compound	space group	method	remark	energy of mixing from Sr3LaIn4 and Ba3LaIn4 in the P4/mmm structure [meV/atom]
tetragonal ordered Ba2.5Sr0.5LaIn4	#139	SevenNet-0 (machine-learned potential)	doubtful: the cell and its end members may not have kept one structure	-0.887